DFT results

Q: What does r2SCAN+rVV10 give for ScGaTe3 (Pnma)?
A: The shear modulus is 15.9 GPa, the modulus of elasticity is 39.9 GPa, the Poisson ratio (ν) is 0.25, the crystal density is 5.24 g cm⁻³, the bulk modulus under hydrostatic loading is 26.2 GPa and the universal anisotropy is 0.71.

Q: What does r2SCAN give for Sn4Ni4Sc3 (Immm)?
A: The interband ε_2 at 0.5 eV is 44, the interband ε_2 at 0.75 eV is 42, the interband ε_2 at 1 eV is 36, the interband ε_2 at 1.25 eV is 26, the interband ε_2 at 1.5 eV is 18 and the interband ε_2 at 2 eV is 16.